Computed values

At the r2SCAN level, Mn15Ni16Ru in Fm-3m shows a formation energy per atom of -0.24 eV/atom.

According to r2SCANh, Ge8 Hg1 Mg15 N32 Si8 in P1, no. 1 has a magnetic moment per atom of 0.00 μB per atom.

At the r2SCAN level, Cu1 Nd2 Sn6 in Cmmm, no. 65 (remark: 4f moments left out) shows a magnetic moment per atom of 0.00 μB per atom.

At the r2SCAN level, Al1 Ge11 Ta18 in C2, no. 5 shows a formation energy per atom of -0.33 eV/atom.

At the r2SCAN+U level, Mg1 O5 Ti2 in C2/c, no. 15 shows a calculated band gap E_g of 3.29 eV. As measured, Mg1 O5 Ti2 (Cmcm) has a band gap of 3.6 eV (298 K).

At the G0W0 from r2SCAN level, B3 O6 Sb1 in C2, no. 5 shows an offset of the lowest direct bandgap above the fundamental bandgap in one-shot GW before excitonic corrections of 0.57 eV.

According to r2SCAN+rVV10, Hf3 Se2 in P6₃/mmc, no. 194 has a shear modulus μ of 80 GPa and a Young's modulus of 201 GPa.

According to HSE06 without dispersion (on r2SCAN+D4's structures), Nb2 Te1 in P4/nmm, no. 129 (scheme: MBD-FI, parts: layers) has an exfoliation energy per unit area from dispersion-uncorrected HSE06 of 1.5 meV/Å².

According to HSEsol, BaW2O6 in C2/m has a calculated band gap E_g of 2.42 eV.

At the r2SCAN+rVV10 level, the Ca5 Ge2 N6(11-2) surface in C2/c, no. 15 shows an ionization energy of 3.62 eV.

According to r2SCAN, N16 Sc1 Y7 Zr8 in P-1, no. 2 has a mass per unit volume of 6.48 g/cc, an atomisation energy per atom of 6.83 eV/atom and a total density of states (TDOS) at E_F of 0.224 per eV per atom.

According to r2SCAN+rVV10, beta-Ag₃VO₄ has a magnetic moment per atom of 0.00 μB per atom.

According to r2SCAN+U, As2 Co2 O7 in P2₁/c, no. 14 has a formation energy per atom of -1.42 eV/atom.

According to r2SCAN, perovskite SrBiO₃ has a magnetic moment per atom of 0.00 μB per atom.

At the r2SCAN level, a neutral Ga vacancy in BaPt2Ga3 in Cmcm (Ga-rich) shows a defect formation energy of 1.14 eV.

According to PBEsol, the Cu2 Li1 Sn1(11-20) surface in P6₃/mmc, no. 194 has a surface energy of 1.00 J m-2.

According to r2SCAN+rVV10, Hf1 N2 Zr3 in P-3m1, no. 164 has an elongation of the Wulff polyhedron of 1.05, a Wulff shape flatness of 1, a Wulff area ratio A_{hkl}/A_total for the dominant form of 66 %, a weighted surface energy γ̄ (Wulff shape) of 2.02 J m-2, a formation energy of a 5 nm nanoparticle of -1.130 eV/atom and a Wadell sphericity of the Wulff polyhedron of 0.90.

At the PBEsol level, Ir1 Ni2 V1 in P4/mmm, no. 123 shows a formation energy per atom of -0.33 eV/atom.

According to r2SCAN+rVV10, As2 Ca3 Pd1 in Pnma, no. 62 has a shear modulus μ of 32 GPa and a Young's modulus of 80 GPa.

At the r2SCAN+rVV10 level, AlC3NS2Cl5 in P-1 shows a magnetic moment per atom of 0.00 μB per atom.

According to r2SCAN, In2 P4 Sr3 in Pnnm, no. 58 has a shear modulus μ of 30 GPa and a Young's modulus of 74 GPa.

At the r2SCAN level, B1 Nb1 in P6₃/mmc, no. 194 shows a mass per unit volume of 7.03 g/cc, an atomisation energy per atom of 6.96 eV/atom and a total density of states (TDOS) at E_F of 0.167 per eV per atom. In the lab, B1 Nb1 (Cmcm) shows a density of 7.5 g/cm³.

According to HSE06, zinc-blende CdS in F-43m has a calculated direct band gap of 2.10 eV, a calculated band gap with SOC of 2.07 eV, a mass per unit volume of 4.70 g/cc and an energy above the convex hull of competing phases of -429 meV atom⁻¹. Measurements on it find a band gap of 2.42 eV (sphalerite, 298 K), a band gap of 2.4 eV (sphalerite) and a density of 4.82 g/cm³ (cubic).

At the HSEsol level, Bi11 In20 Sb1 Se48 in F222, no. 22 (spin polarisation off) shows a calculated direct band gap of 1.71 eV and a mass per unit volume of 6.38 g/cc.